First-principles data

C18H20N4O6 (P-1) by r2SCAN+rVV10 => formation energy per atom -0.32 eV/atom
MgMnNi2 (P4/mmm) by r2SCAN => formation energy per atom -0.20 eV/atom
Mn1 Mo1 N4 Rb2 (C2, no. 5) by r2SCAN => formation energy per atom -0.48 eV/atom
Ca1 Ga9 Ni2 (P6/mmm, no. 191) by r2SCAN => formation energy per atom -0.27 eV/atom
Ca2NiAg (Amm2) by r2SCAN => formation energy per atom -0.12 eV/atom
Ca2 Fe1 O6 Rh1 (P-1, no. 2) by r2SCAN+U => formation energy per atom -2.10 eV/atom
C2 Sn1 V4 Zn1 (P-6m2, no. 187) by r2SCAN => formation energy per atom -0.38 eV/atom
Nb1 Ru2 Ta6 (C2/m, no. 12) by r2SCAN => formation energy per atom -0.24 eV/atom
Ag5 In1 Sr12 (Immm, no. 71) by r2SCAN => formation energy per atom -0.22 eV/atom
silver monofluoride (P2_1/m, no. 11) by r2SCAN => formation energy per atom -1.15 eV/atom [observed: AgF (Fm-3m): formation enthalpy = -204.6 kJ/mol (298 K)]
Ag5 Mg6 (Immm, no. 71) by r2SCAN => formation energy per atom -0.16 eV/atom
MnAu3Te4 (P-43m) by r2SCAN+rVV10 => formation energy per atom -0.11 eV/atom
Br6 Ge1 Li2 Zn1 (P1, no. 1) by r2SCAN+rVV10 => formation energy per atom -1.14 eV/atom
La4 S5 Se1 (Immm, no. 71) by r2SCAN+rVV10 => formation energy per atom -2.41 eV/atom
Ho2 Ni12 P7 (P-6, no. 174) by r2SCAN => formation energy per atom -0.82 eV/atom
K3Ba2OsO6 (C2/m) by r2SCAN => formation energy per atom -1.92 eV/atom
Ir7 La3 Rh2 (R-3m, no. 166) by r2SCAN => formation energy per atom -0.61 eV/atom
B2 Ge1 Ir5 Zn2 (P4/mbm, no. 127) by r2SCAN => formation energy per atom -0.28 eV/atom
In1 Rh2 V1 (P4/mmm, no. 123) by r2SCAN => formation energy per atom -0.46 eV/atom
Mo1 Ni1 P2 Sr1 (I-4m2, no. 119) by r2SCAN => formation energy per atom -0.86 eV/atom
Cu1 F6 Ni1 Sr1 (C2, no. 5) by r2SCAN+U => formation energy per atom -2.79 eV/atom
Br6 Cr1 K3 (P2_1/c, no. 14) by r2SCAN+U+rVV10 => formation energy per atom -1.58 eV/atom
B2 Co5 Ga1 Ti2 (P4/mbm, no. 127) by r2SCAN => formation energy per atom -0.49 eV/atom
CaPt3Ge2 (P6/mmm) by r2SCAN => formation energy per atom -0.69 eV/atom